Compound  Space group  Case  Functional  Result
TlCuMnTe2  Cc  -  r²SCAN  E_f -0.35 eV atom⁻¹
Li2RhF7  P4_2/m  -  HSE06  theoretical band gap E_g 2.08 eV
Ca4Fe2Al2O11  C2  -  r²SCAN  theoretical band gap E_g 1.14 eV
CaDyV2O6  P-1  -  r2SCAN+U  atomic volume 11.0 Å^3/atom
SrBiO3  I4/m  -  HSE06  theoretical band gap E_g 0.92 eV
Sr2Ag9Ga8  R-3m  -  r²SCAN  E_f -0.17 eV atom⁻¹
VOCl2  C2/c  -  r2SCAN+U+rVV10  atomic volume 18.6 Å^3/atom
molybdenum ferrite  I4_1/a  -  r2SCAN+U  mass per unit volume 5.55 g/cm³
BAsO3  R3  -  r2SCAN+rVV10  E_f -1.86 eV atom⁻¹
Na2Cd4S5  I-4  -  r2SCANh  E_f -0.91 eV atom⁻¹
CuNiBr3Cl  Pc  -  r2SCAN+U+rVV10  atomic volume 23.0 Å^3/atom
Hf2NbO6Br  Pm  -  r2SCAN+rVV10  E_f -3.18 eV atom⁻¹
RbGd2F7  Fd-3m  -  PBE  mass per unit volume 4.93 g/cm³; energy above the convex hull of competing phases 35 meV atom⁻¹; cohesion energy 5.41 eV atom⁻¹
(111)-oriented YPb2 surface  Cmcm  -  r²SCAN  specific surface energy 0.75 J/m^2
indium oxyiodide  Pmmn  -  rev-vdW-DF2  net magnetization 0.00 μB per atom
Li4PdPt2O8  C2/m  -  G₀W₀@r2SCAN (with r2SCAN's spin-orbit coupling added)  theoretical G0W0+SOC direct band gap 2.12 eV; theoretical energy of the minimum direct gap above E_g in G₀W₀ with SO coupling 0.00 eV
SbTeBr  P3m1  -  diffusion Monte Carlo on cohesion (with LDA's fixed nodes, against r2SCAN+rVV10)  DMC correction to E_coh -0.20 eV atom⁻¹
FrMnF3  R-3m  -  r2SCAN+U  atomic volume 18.6 Å^3/atom
ZrNbI5  P1  -  r2SCAN+D4  largest atom-resolved magnetic moment 0.81 μ_B; magnetization 0.00 T; energy change from FM to the most stable non-FM ordering -1 meV per magnetic atom
Sr2PdGe2O7  Cmcm  -  r²SCAN  atomic volume 15.8 Å^3/atom
Li2NiF5  C2/m  double counting: following, kelvin: 600  PBEsol+DMFT at 600 K with no U on the anions  magnetic-ion character at the poorer band edge in DMFT, set to 0 if gapless or if a wide band determines the gap 0.0 %
GdTa2BeB5  P63/mmc  -  PBEsol, Reuss's bound at 300 K  B_R (300 K, PBEsol) 230 GPa
La6CoSi3  Immm  -  r²SCAN  E_f -0.50 eV atom⁻¹
CrVN2  P6_3/mmc  -  r²SCAN  E_f -1.04 eV atom⁻¹